Calculated properties

[MACE-MPA-0+D3(BJ) (machine-learned potential)] ZnMgSiO4 (Cm): lowest zone-center optical phonon frequency (negative if imaginary) = 111.7 cm-1
[DFT-PBEsol] InSc2O (R-3m): lowest zone-center optical phonon frequency (negative if imaginary) = 101.7 cm-1